Computed values

| Compound | Space group | Method | Mass density [g cm⁻³] | Energy relative to competing phases [meV per atom] | Cohesion energy [eV per atom] | DOS(E_F) [per eV per atom] |
|---|---|---|---|---|---|---|
| Cs2Ta2Te3S3 | C2 | r2SCAN+rVV10 | 5.65 | 94 | 4.52 | 0.24 |